{"formula": "SrCaCuO2I2", "sg": "Cmcm", "xc": "r²SCAN+U+rVV10", "barrier to sliding [meV/Å²]": 4.78, "barrier to sliding, at the harder gap if there are two [meV/Å²]": 4.78}
{"formula": "SrLaBiZnO6", "sg": "P21", "xc": "r2SCAN", "density [g/cm³]": 7.29, "energy above competing phases [meV/atom]": 17, "cohesive energy [eV/atom]": 4.93}
{"formula": "promethium hexaboride", "sg": "Pm-3m", "xc": "r2SCAN", "formation energy [eV per atom]": -0.54}
{"formula": "K2NaGaAs2 (100) surface", "sg": "Ibam", "xc": "r²SCAN+rVV10", "semilocal ionisation energy [eV]": 2.83, "semilocal electron affinity [eV]": 1.24}
{"formula": "Zr2Be15Al2", "sg": "R-3m", "xc": "r2SCAN", "shear modulus [GPa]": 130, "Young's modulus [GPa]": 290}
{"formula": "Mg5IrPt5Zn", "sg": "Imm2", "xc": "r2SCAN", "computed band gap [eV]": 0.00}
{"formula": "ScAlW3O12", "sg": "P213", "xc": "HSE06", "computed least direct gap [eV]": 5.86}
{"formula": "RbTaTeO6", "sg": "P4122", "case": "temperature: 300", "xc": "Boltzmann equation in PET-MAD, on a structure that the potential relaxed and DFT didn't", "mean lattice thermal conductivity at 300 K by the Boltzmann equation in a learned potential [W/(m K)]": 1.76, "lattice thermal conductivity in its best direction at 300 K by the Boltzmann equation in a learned potential [W/(m K)]": 1.83, "lattice thermal conductivity in its worst direction at 300 K by the Boltzmann equation in a learned potential [W/(m K)]": 1.73, "ratio of the best direction's lattice thermal conductivity to the worst's at 300 K by the Boltzmann equation in a learned potential": 1.06, "mean lattice thermal conductivity with one isotope of each element at 300 K by the Boltzmann equation in a learned potential [W/(m K)]": 1.77, "mean width of the phonons, as a share of their frequency, at 300 K by the Boltzmann equation in a learned potential [%]": 2.78}
{"formula": "CsSc12Si2Te12", "sg": "P-3m1", "xc": "r²SCAN+rVV10", "surface energy of the lowest termination of the easiest face [J/m²]": 0.43, "work function of the lowest termination of the easiest face [eV]": 1.99}
{"formula": "YHfGe", "sg": "P4/nmm", "xc": "r2SCAN", "shear modulus [GPa]": 52, "Young's modulus [GPa]": 132}
{"formula": "Hf2ZrTi2Os5Ir5Al5 (201) surface", "sg": "C2", "xc": "r2SCAN", "work function [eV]": 4.56}
{"formula": "Gd3AlS6", "sg": "Cmc21", "case": "(021) surface", "xc": "r2SCAN", "surface energy [J/m²]": 0.65}
{"formula": "Ni3Be", "sg": "I4/mmm", "xc": "r2SCAN", "shear modulus [GPa]": 81, "Young's modulus [GPa]": 214}
{"formula": "Mg2P2Se6", "sg": "R-3", "xc": "HSE06", "computed least direct gap [eV]": 3.01, "computed band gap with spin-orbit coupling [eV]": 2.99}
{"formula": "Mg13In4Al12", "sg": "I-43m", "case": "(110) surface", "xc": "r2SCAN", "work function [eV]": 3.84}
{"formula": "ZnAlSe2", "sg": "P-3m1", "xc": "G0W0 with spin-orbit coupling", "computed band gap [eV]": 2.21}
{"formula": "Pt3PbSn5", "sg": "Imm2", "xc": "PBEsol", "formation energy [eV per atom]": -0.41}
{"formula": "ZnSnAsP", "sg": "I212121", "xc": "HSE06", "computed least direct gap [eV]": 1.20}
{"formula": "Al6F19", "sg": "P1", "xc": "r2SCAN", "formation energy [eV per atom]": -3.68}
{"formula": "TiV2C2", "sg": "R-3m", "xc": "r2SCAN", "shear modulus [GPa]": 139, "Young's modulus [GPa]": 349}
{"formula": "MgHg2Se3", "sg": "Imm2", "xc": "r²SCAN+rVV10", "shear modulus [GPa]": 14, "Young's modulus [GPa]": 38}
{"formula": "KCuThS3", "sg": "Cmcm", "xc": "r2SCAN", "bulk modulus [GPa]": 35}
{"formula": "WS2", "sg": "P63/mmc", "case": "(0001) surface", "xc": "band alignment (HSE06, as a correction to r²SCAN+rVV10)", "margin for making hydrogen at pH 7 by HSE06 [eV]": 0.07, "margin for making oxygen at pH 7 by HSE06 [eV]": -0.01, "limiting margin for splitting neutral water by HSE06 at the most stable face [eV]": -0.01}
{"formula": "NiRhGe2", "sg": "Pmn21", "xc": "r2SCAN", "volume [Å³ per atom]": 14.3}